Simulation summary

formula & space group & theory & minimum Si–O interatomic distance [Å] & minimum Ga–O interatomic distance [Å] & minimum Y–O interatomic distance [Å] \\
\hline
Y₃Ga₅SiO₁₄ & P3 & r²SCAN & 1.62 & 1.79 & 2.20 \\